Simulation summary

crystal; space group; case; functional; remark; result
TaZr2W2Mo; Amm2; -; GAM; -; density of states within about 0.2 eV of the Fermi level 1.075 states/eV per atom
BaCaOsO6; P3; -; DFT-r2SCAN; -; energy of formation -2.0 eV/atom
Cs2RbTlCl4; I4/mmm; +1% uniaxial strain along [001]; DFT-r2SCAN; without LO-TO splitting; top optical phonon 136 cm-1
SrAgIn; Imm2; -; PET-OMAD-S (machine-learned potential); -; volume 27 Å³/atom